diamond cubic Si [Fd-3m], Sn–Bi complex (Sn(Si)–Bi(Si)), charge +1, atom: Bi with 3 Si at 2.60 to 2.61 Å and 1 Sn at 2.79 Å, part of the defect | r2SCAN ΔSCF (remark: such values missed their lab check, which had only other elements; one k-point can split like atoms by about 0.3 eV; the frozen core may make Bi's shifts too large) | Bi 4f BE shift referenced to the bismuth-on-silicon defect with charge +1: -0.13 eV | Bi 4f BE shift due to initial-state effects, relative to the Bi-on-Si defect at q = +1: -0.11 eV | final-state component of the Bi 4f CLS (vs. Bi_Si with q = +1): -0.02 eV